compound	symmetry	functional	result
intermetallic ScHf2Zr	#44	r2SCAN	interband ε_2 averaged over 800–2500 nm 37
actinium protactinium hafnium sulfide (AcPaHfS6)	#163	r²SCAN+rVV10	formation energy -1.97 eV per atom